{"formula": "the gas-phase dissociative ionization e⁻ + WF4(OH) → WF4 + OH⁺ + 2 e⁻", "xc": "CCSD(T)//ωB97X-D3(BJ)", "remark": "not checked against measurements", "reaction threshold energy from thermochemistry at 0 K [eV]": 16.83}
{"formula": "Zr–O bond cleavage in Zr(OH)₂F-OZr(OH)₃ (a cluster model of ZrO₂) by H₃PO₄ in aqueous solution", "case": "1 M etchant, 3 more waters treated explicitly, bond from the metal to the incoming group forms first", "xc": "LC-ωPBE-D3(BJ)/SMD//B3LYP-D4", "remark": "this method missed its lab check; includes the metal's uptake of water; the metal may hold too few waters; forms with a further bridge, which can be much lower, were left out", "Gibbs free energy of the reactant complex relative to the separated reactants at 25 °C [kJ/mol]": -91.5, "G_rel of the 1st TS (forming Zr–O bond, 25 °C, zero at separated reactants) [kJ/mol]": -89.4, "ΔG for forming the first intermediate, with the bond unbroken and a new non-water ligand on the metal, from the separate reactants at 25 °C [kJ/mol]": -130.1, "ΔG(separated reactants → TS2) at 25 °C (H transfer) [kJ/mol]": -114.1, "relative free energy of the bond-intact second intermediate bearing a new non-aqua ligand on the metal (25 °C, sum of isolated reactants set to zero) [kJ/mol]": -123.6, "G(TS3, Zr-O breaking) − ΣG(isolated reactants) at 25 °C [kJ/mol]": -91.5}
{"formula": "bond-switching model of amorphous SiO₂ at normal density", "case": "reaction Si-O + H2 → Si-H + H-O of one molecule with one Si-O bond, one representative site, d(Si–O) = 1.6 Å, ∠Si–O–Si = 147°, attacked Si bound to 4 O, leaving O to 2 Si", "xc": "r²SCAN+rVV10", "remark": "not checked against measurements; the glass is a bond-switching model", "pre-reactive complex energy relative to the separated reactants (free molecule and empty glass) [eV]": -0.11}
{"formula": "gaseous Ga(dmae)", "case": "name: (2-dimethylaminoethoxo)gallium", "xc": "G0W0@ωB97X-D3(BJ)//ωB97X-D3(BJ)", "remark": "not checked against measurements", "binding energy of the occupied level numbered 2 from the HOMO, degenerate sets counted once [eV]": 9.4, "binding energy of the occupied level numbered 3 from the HOMO, degenerate sets counted once [eV]": 9.7, "binding energy of the occupied level numbered 4 from the HOMO, degenerate sets counted once [eV]": 11.0, "binding energy of the occupied level numbered 5 from the HOMO, degenerate sets counted once [eV]": 13.0, "binding energy of the occupied level numbered 6 from the HOMO, degenerate sets counted once [eV]": 13.2, "binding energy of the occupied level numbered 7 from the HOMO, degenerate sets counted once [eV]": 13.9}
{"formula": "Ge(111), with one H on each top Ge atom", "case": "etch step (*Ge)GeH2Cl → *GeH + GeHCl(g) (GeHCl leaving), 1.25 nm² cell", "xc": "r²SCAN+rVV10", "remark": "its k-points omit Γ, so the gap may be too wide", "slab valence band maximum (VBM) including surface states, relative to vacuum, before reaction [eV]": -4.93, "slab LUMO energy vs. vacuum before the reaction step [eV]": -3.44, "position of the slab's highest occupied electronic level after the step and loss of any gaseous product (vacuum level set to zero) [eV]": -4.69, "E_LUMO of the reacted slab (E_vac = 0, any gas product removed) [eV]": -3.20}
{"formula": "rutile SnO2", "sg": "P42/mnm", "case": "Al on Sn's site next to In on Sn's site, charge -1, spin 1/2, about Cs symmetry, nucleus: Al with 6 O at 1.86 to 2.06 Å, part of the defect, 2.06 Å from the atom with the most spin", "xc": "r²SCAN on HSE06 geometries", "aluminum-27 nuclear quadrupole coupling eQV_zz/h [MHz]": -2.28, "atomic spin population (Voronoi partitioning) [electrons]": -0.009}
{"formula": "the reaction 5 Mo(N(CH3)2)4(g) + 3/2 Si2H6(g) → Mo5Si3(s) + 29/2 HN(CH3)2(g) + 11/2 CH3NCH2(g)", "xc": "optB88-vdW//rev-vdW-DF2", "remark": "this method missed its lab check, putting depositions too far uphill", "electronic energy of reaction [eV]": -3.33, "Gibbs free energy of reaction at 200 °C and 1 bar partial pressure of each gas [eV]": -12.78, "Gibbs free energy of reaction at 300 °C and 1 bar partial pressure of each gas [eV]": -14.80, "Gibbs free energy of reaction at 400 °C and 1 bar partial pressure of each gas [eV]": -16.78}
{"formula": "amorphous Ga-Zn oxide (Ga:Zn = 1:1)", "case": "Zn atom (bonded to 4 O; 3.89 Å from the defect) at an O vacancy holding one H (charge +1; as H on metal; the missing O was bonded to 1 Ga and 3 Zn; nearest metals Zn at 1.7 Å, Zn at 2.0 Å, Ga at 2.1 Å, Zn at 2.9 Å and Ga at 3.4 Å)", "xc": "HSE06 on r²SCAN geometries", "remark": "such values missed their lab check; a learned potential made the glass", "⁶⁷Zn quadrupole coupling C_Q (eQV_zz/h) [MHz]": 24.2}
{"formula": "GaEt3 adsorbed on fluorinated monoclinic ZrO2(-111), with 18.0 F per nm²", "case": "intact molecule, surface coverage 0.75 nm^-2", "xc": "HSE06-D3//r²SCAN+rVV10", "remark": "not checked against measurements; the surface is metastable, as it has a lower form", "binding energy to the surface (negative if bound) [eV]": -0.84}
{"formula": "CH–N bond-breaking step HCN* → CH* + N* on Al-terminated D023-ZrAl₃(110)", "xc": "rev-vdW-DF2", "remark": "this method missed its lab check", "E_a from the adsorbed reactant [eV]": 0.58, "apparent activation barrier, referenced to the gas-phase reactant [eV]": -1.29}
{"formula": "hydroxylated β-Ga₂O₃(010) surface with 5.8 terminal and 5.8 bridging OH groups per nm²", "case": "O atom (in HO2; bonded to H and O) of the adsorbed product of the step OH* + H2O2 → OOH* + H2O, at a coverage of 0.73/nm²", "xc": "HSE06 ΔSCF on r²SCAN+rVV10 geometries", "remark": "not checked against measurements; the product may have lower forms; less sure, as electrons probably drifted into a level that the hole pulls down", "O 1s BE shift (ref. O bound to H and O in H₂O₂ gas) [eV]": -2.08}
{"formula": "SiH₂I/CO-covered δ-Ni₂Si(100) (b < a < c, Ni-terminated, 5.7 CO/nm²)", "case": "supercell area of 1.05 nm²", "xc": "optB88-vdW//rev-vdW-DF2", "remark": "the same calculation in rev-vdW-DF2 missed its lab check on clean surfaces; the layer rearranges into a higher form than its reference, and a lower one may exist; a pose with a barely broken bond is lower; an adsorbed state may be short-lived", "coverage-induced change in adsorption energy from the clean surface (positive if weaker) [eV]": 0.52}